Computed values

Ag$_{12}$Hg$_{6}$PdGe$_{5}$S$_{24}$ in P1, triclinic by r2SCANh → magnetization M 0.00 μB/atom
K2ReO3 in Immm by DFT (PBEsol) → magnetization M 0.00 μB/atom
LiCu3HfS4 in P-43m by r2SCAN meta-GGA → magnetization M 0.00 μB/atom
Zn$_{4}$Be$_{3}$H$_{4}$Te$_{5}$ in C2, monoclinic by r2SCAN+rVV10 → magnetization M 0.00 μB/atom
Sc$_{6}$Mg$_{6}$ReAu$_{11}$Sn$_{12}$ in Pm, monoclinic by r2SCAN meta-GGA → magnetization M 0.00 μB/atom
Mo$_{24}$Se$_{31}$ in R3, rhombohedral by r2SCAN meta-GGA → magnetization M 0.00 μB/atom
MoHg$_{7}$As$_{7}$P$_{6}$ in R3, rhombohedral by r2SCAN+rVV10 (remark: the magnetic order is undecided) → magnetization M 0.14 μB/atom
TaIrAs in Pnma, orthorhombic by r2SCAN meta-GGA → magnetization M 0.00 μB/atom